First-principles data

Calculations on the gas-phase reaction Ge(hmds)2 + HF → GeF(hmds) + SiMe3(NHSiMe3) (hmds: bis(trimethylsilyl)amido) with PBE0-D3(BJ) yield a magnitude of the transition state's imaginary frequency of 384 cm-1, a F-H distance in the transition state (breaking bond) of 1.083 Å, a Ge-N distance in the transition state (breaking bond) of 2.051 Å, a N-H distance in the transition state (forming bond) of 1.370 Å and a Ge-F distance in the transition state (forming bond) of 2.343 Å.
With PBE0-D3(BJ), we obtain for the gas-phase reaction TaCl4(NHEt) → TaHCl4 + HN=CHMe a magnitude of the transition state's imaginary frequency of 230 cm-1, a C-H distance in the transition state (breaking bond) of 1.905 Å, a Ta-N distance in the transition state (breaking bond) of 2.226 Å and a Ta-H distance in the transition state (forming bond) of 1.808 Å.
Calculations on the gas-phase reaction GeMe3(NEtMe) → GeHMe3 + MeN=CHMe with PBE0-D3(BJ) yield a magnitude of the transition state's imaginary frequency of 668 cm-1, a C-H distance in the transition state (breaking bond) of 2.080 Å, a Ge-N distance in the transition state (breaking bond) of 2.011 Å and a Ge-H distance in the transition state (forming bond) of 1.977 Å.
With PBE0-D3(BJ), we obtain for the gas-phase reaction Ag(iPr-amd) + H2O → Ag(OH) + HiPr-amd (iPr-amd: N,N'-diisopropylacetamidinato) a magnitude of the transition state's imaginary frequency of 704 cm-1, a O-H distance in the transition state (breaking bond) of 1.159 Å, a Ag-N distance in the transition state (breaking bond) of 2.979 Å, a N-H distance in the transition state (forming bond) of 1.357 Å and a Ag-O distance in the transition state (forming bond) of 2.221 Å.
With PBE0-D3(BJ), we obtain for the gas-phase reaction Zn(NHMe)2 → ZnH(NHMe) + HN=CH2 a magnitude of the transition state's imaginary frequency of 637 cm-1, a C-H distance in the transition state (breaking bond) of 1.659 Å, a Zn-N distance in the transition state (breaking bond) of 2.041 Å and a Zn-H distance in the transition state (forming bond) of 1.655 Å.
With PBE0-D3(BJ), we obtain for the gas-phase reaction W(O)HF3 → WOF2 + HF a magnitude of the transition state's imaginary frequency of 615 cm-1, a W-H distance in the transition state (breaking bond) of 1.913 Å, a W-F distance in the transition state (breaking bond) of 2.179 Å and a F-H distance in the transition state (forming bond) of 1.076 Å.
Calculations on the gas-phase reaction Al(OiPr)3 → AlH(OiPr)2 + Me2CO with PBE0-D3(BJ) yield a magnitude of the transition state's imaginary frequency of 385 cm-1, a C-H distance in the transition state (breaking bond) of 1.963 Å, a Al-O distance in the transition state (breaking bond) of 1.892 Å and a Al-H distance in the transition state (forming bond) of 1.656 Å.
Calculations on the gas-phase reaction ReO3Et → ReO3H + C2H4 with PBE0-D3(BJ) yield a magnitude of the transition state's imaginary frequency of 517 cm-1, a C-H distance in the transition state (breaking bond) of 1.513 Å, a Re-C distance in the transition state (breaking bond) of 2.341 Å and a Re-H distance in the transition state (forming bond) of 1.738 Å.
With PBE0-D3(BJ), we obtain for the gas-phase reaction SiMe(NMe2)3 + H2O → SiMe(NMe2)2(OH) + HNMe2 a magnitude of the transition state's imaginary frequency of 675 cm-1, a O-H distance in the transition state (breaking bond) of 1.313 Å, a Si-N distance in the transition state (breaking bond) of 1.898 Å, a N-H distance in the transition state (forming bond) of 1.166 Å and a Si-O distance in the transition state (forming bond) of 2.247 Å.
Calculations on the gas-phase reaction InH2(NEtMe) → InH2(NHMe) + C2H4 with PBE0-D3(BJ) yield a magnitude of the transition state's imaginary frequency of 913 cm-1, a C-H distance in the transition state (breaking bond) of 1.722 Å, a N-C distance in the transition state (breaking bond) of 1.535 Å and a N-H distance in the transition state (forming bond) of 1.141 Å.
With PBE0-D3(BJ), we obtain for the gas-phase reaction Si2H6 + NH3 → SiH3(NH2) + SiH4 a magnitude of the transition state's imaginary frequency of 311 cm-1, a N-H distance in the transition state (breaking bond) of 1.096 Å, a Si-Si distance in the transition state (breaking bond) of 3.046 Å, a Si-H distance in the transition state (forming bond) of 2.211 Å and a Si-N distance in the transition state (forming bond) of 1.869 Å.
With PBE0-D3(BJ), we obtain for the gas-phase reaction Fe(hfac)3 + H2O → Fe(OH)(hfac)2 + Hhfac (hfac: hexafluoroacetylacetonato) (remark: a ground state's spin is unsure) a magnitude of the transition state's imaginary frequency of 842 cm-1, a O-H distance in the transition state (breaking bond) of 1.287 Å, a Fe-O distance in the transition state (breaking bond) of 2.357 Å, a O-H distance in the transition state (forming bond) of 1.147 Å and a Fe-O distance in the transition state (forming bond) of 1.908 Å.